Simulation summary

compound, space group, system, functional, remark, result
Cd4PTe2Br, Pmm2, -, GLLB-SC, -, hole effective mass (harmonic mean over directions) 0.368 m_0
LuSi₂TaO₈, I-4, +1.2% biaxial strain in the (001) plane, DFT (PBE), "doubtful: the k-points may have missed a band edge, or a crossing of bands", me* 4.98 m_0